Computed values

Crystal & Symmetry & Case & Method & Remark & Reciprocal of the direction-averaged inverse hole effective mass [m_e] \\
\hline
monoclinic C$_7$H$_8$Cl$_2$O$_4$ & C2, No. 5 & at 4 GPa & TASK & doubtful & 6.335 \\